[PET-OMAD-S (machine-learned potential)] V3MoW (Cmcm): formation energy = -0.1 eV/atom
[PBEsol] potassium chloroplatinite (P4/mmm): formation energy = -1.4 eV/atom; vs measured: formation enthalpy -1054.4 kJ/mol (298 K)
[PET-MAD-S 1.6 (machine-learned potential)] La2AgAu (Amm2): formation energy = -0.6 eV/atom
[WC] SrAl2Te4 (I422) (remark: doubtful: it includes the strain energy of another functional's geometry): formation energy = -0.8 eV/atom
[r2SCAN] Sc2SSe2 (Immm): formation energy = -2.0 eV/atom
[PBEsol] MgP2 (Pna21): formation energy = -0.4 eV/atom
[AM05] BaMgPd2In2 (P-3m1): formation energy = -0.5 eV/atom
[LDA] Hf2NbTe2 (I4/mmm): formation energy = -0.6 eV/atom
[HSE06] MgMn3SeTe3 (C2) (remark: doubtful: it includes the strain energy of another functional's geometry): formation energy = -0.8 eV/atom
[HSE06+D3(BJ)] SiS2 (P21/c): formation energy = -0.9 eV/atom; vs measured: SiS2 (Ibam): formation enthalpy -250.6 kJ/mol (298 K)
[MACE-MPA-0 (machine-learned potential)] SrAg2Sn3 (P6/mmm): formation energy = -0.2 eV/atom
[PBEsol] Ti3Ga5 (Pmmm): formation energy = -0.5 eV/atom
[PBEsol] SnSi4C5 (R3m): formation energy = 0.0 eV/atom
[optPBE-vdW] Cu2B2STeSe2 (C2): formation energy = -0.1 eV/atom
[HSE06] Al4GaN4As (Imm2) (remark: doubtful: it includes the strain energy of another functional's geometry): formation energy = -0.9 eV/atom
[SCAN] V3Ag (Cmmm): formation energy = 0.1 eV/atom